## In0.25Al0.75N/Al0.625Ga0.375N on Al0.75Ga0.25N(10−10)
HSE06 with spin–orbit coupling results
remark: this method failed a lab check: barrier for holes
hole barrier from the first layer into the second: 0.106 eV

## tetragonal TaYBa$_2$O$_6$, partner: Ag(111), face: (1 0 1)
r2SCAN results
work of adhesion to Ag(111) by r2SCAN: 0.53 J/m²

## MgSb$_2$O$_6$ (101) on a Te$_2$O$_5$ (001) substrate
r2SCAN+rVV10 with HSE06 band edges results
valence offset (film less substrate): 0.144 eV
conduction offset (film less substrate): 0.0815 eV

## IrO$_2$ (100)/ZnSb$_2$O$_6$ (100) interface
r2SCAN+rVV10 results
shortest distance across: 1.99 Å
interface dipole: -0.331 eV

## interface of In$_{0.125}$Al$_{0.3125}$Ga$_{0.5625}$As with ZnSe, pseudomorphic on Ge(110)
HSE06 with spin–orbit coupling results
remark: this method failed a lab check: barrier for electrons
electron barrier from the first layer into the second: -0.155 eV

## Ir (111)/W$_5$Si$_3$ (110) interface, lattice match 2
r2SCAN+rVV10 results
work of separation: 5.97 J/m²
shortest distance across: 2.45 Å
contact potential: 0.866 eV

## ZnGa$_2$O$_4$ (100) on an InGaO$_3$ (11$\bar{2}$0) substrate, lattice match 2
r2SCAN+rVV10 with HSE06 band edges results
valence offset (film less substrate): -0.433 eV
conduction offset (film less substrate): 0.689 eV

## cubic Fe$_4$Ti$_3$ScSb$_4$ in P$\bar{4}$3m, cubic
r2SCAN results
largest atomic moment: 2.13 μB
magnetisation: 0.25 T
size of the spin polarisation at Fermi level: 79 %

## amorphous SiO$_2$/HfO$_2$ interface modified by an oxide layer of 50 at.% Ba and 50 at.% Eu on a cation basis
r2SCAN results
remark: a learned potential made the glass
threshold shift: -0.929 V
added thickness: 2.97 Å
energy per cation from its crystalline oxide: -0.878 eV

## hexagonal GaN (11$\bar{2}$0)/ScAl$_3$N$_4$ (010) [wurtzite (11-20)] interface
r2SCAN+rVV10 results
work of separation: 4.33 J/m²
shortest distance across: 1.89 Å
interface dipole: 1.28 eV

## TmAu (100)/ZnSnO$_3$ (11$\bar{2}$0) interface
r2SCAN+rVV10 results
remark: this method failed a lab check: work of separation
work of separation: 4.62 J/m²

## LiF (100)/hexagonal MoS$_2$ (0001) interface
r2SCAN+rVV10 results
work of separation: 0.309 J/m²
shortest distance across: 2.95 Å
interface dipole: -0.104 eV